Calculated properties

According to HSE06, a Mn interstitial in 2H-molybdenum diselenide (remark: a lower state may be missing; a less sure level; less sure for a partly filled d or f shell; this method missed its lab check) has a transition level ε(2+/+) measured from the VBM of 0.90 eV and a transition level ε(2+/+) measured down from the CBM of 0.51 eV.
At the rev-vdW-DF2 level, the reaction RhF6* → RhF5* + F* on Rh(111) precovered with 7.9 CO per nm² (1.01 nm² cell) shows a length of the breaking Rh-F bond in the transition state of 2.78 angstrom, an imaginary frequency of the transition state (magnitude, rigid slab) of 74 cm^-1, a q<sub>ads</sub>(TS), net Bader charge of -1.44 e and a ZPE correction to E<sub>a</sub>,fwd of -0.03 eV.
According to LDA + Kubo-Greenwood on PBEsol geometries, amorphous solid Ru<sub>60</sub>Si<sub>15</sub>O<sub>25</sub> (prepared by melt quenching, static atoms) (remark: the same calculation in r2SCAN missed its lab check on glasses; its elements have begun to separate, so it may depend on the cell's size; not fully relaxed; a learned potential made the glass) has a residual (temperature-independent) part of the resistivity of 190 micro-ohm cm.
At the RPBE level, Ru diffusion in Ir (bulk) (remark: the same calculation in r2SCAN missed its lab check; not relaxed in its magnetic state) shows an energy of the Ru_Ir–v_Ir pair above the most favourable Ru configuration there of 1.57 eV.